Computed values

With r2SCAN, we obtain for cleavage through a sheet of In on Al sites in the (10-10) plane of AlN [P63mc] (wurtzite structure, 1.62 In per nm² or 1 per 4 primitive cells of the plane, neutral cell, cut between atomic planes 1.79 Å apart, with Al and N outermost on both sides) (remark: not checked against measurements) a change in work of separation per In solute atom vs. the undoped crystal, without surface relaxation of -0.93 eV, a critical cleavage stress σc for rigid separation of 43.2 GPa and a relative shift of the maximum traction from the pure-crystal value of -3.1 %.

Calculations on cleavage through a sheet of In on Cu sites in the (111) plane of Cu [Fm-3m] (4.52 In per nm² or 1 per 4 primitive cells of the plane, neutral cell, cut between atomic planes 2.06 Å apart) with PBEsol on rescaled r2SCAN geometries (remark: not checked against measurements) yield a change in work of separation per In solute atom vs. the undoped crystal, without surface relaxation of -0.86 eV, an ideal cleavage strength (rigid separation, estimated at the opening where the r2SCAN stress peaks) of 19.5 GPa and a peak traction change Δσ_max/σ_max,0 relative to the pure crystal (estimated at the r²SCAN peak opening) of -17.6 %.